{"compound": "CaBiS2Br(010) surface", "space_group": "C2/m, no. 12", "system": "4.0 Å thick film", "method": "DFT-PBEsol", "EA [eV]": 3.74}
{"compound": "PtPd2Te3Se3", "system": "two-dimensional (2D) nanosheet", "method": "DFT-r2SCAN", "remark": "doubtful", "EA [eV]": 4.17}
{"compound": "Mn2TiSe4", "space_group": "Cm", "system": "(010) surface, 5.2 Å film", "method": "DFT-HSE06", "EA [eV]": 5.17}
{"compound": "AsS2", "space_group": "C2", "system": "sheet, 3 layers", "method": "r2SCAN+D3(BJ)", "EA [eV]": 3.66}
{"compound": "chalcopyrite GaAlAs2(110) surface", "system": "6.0 Å thick film", "method": "DFT-r2SCAN", "EA [eV]": 4.85}
{"compound": "CdHg2Se3(010) surface", "space_group": "Cc, no. 9", "system": "6.5 Å thick film", "method": "DFT-r2SCAN", "EA [eV]": 4.39}
{"compound": "Fr2NaAlCl6(110) surface", "space_group": "Fm-3m, no. 225", "system": "10.9 Å thick film", "method": "r2SCAN+rVV10", "EA [eV]": 2.39}
{"compound": "Rb2LiTiCl6(10-10) surface", "space_group": "P-3m1, no. 164", "system": "18.1 Å thick film", "method": "DFT-r2SCAN", "EA [eV]": 3.38}
{"compound": "Zn3Sb2", "space_group": "P-1", "system": "(100) surface, 16.9 Å film", "method": "WC", "EA [eV]": 3.96}
{"compound": "Y5ScN6(010) surface", "space_group": "C2/m, no. 12", "system": "5.1 Å thick film", "method": "DFT-HSE06", "EA [eV]": 2.45}
{"compound": "GaAl4N5(100) surface", "space_group": "I-4, no. 82", "system": "13.9 Å thick film", "method": "HSEsol", "EA [eV]": 4.56}
{"compound": "KAuTe2(100) surface", "space_group": "P4/mbm, no. 127", "system": "8.0 Å thick film", "method": "revTPSS", "EA [eV]": 4.24}